First-principles data

* Sn3Ge5 (P3m1): DFT (PBE) length of lattice vector a 4.307 Å, unit cell dimension c 28.26 Å
* MnFeAl2Sn2 (P-4m2), (001)-oriented surface, 17.9 Å slab: PET-OMat-S (machine-learned potential) E_surf 0.71 J/m2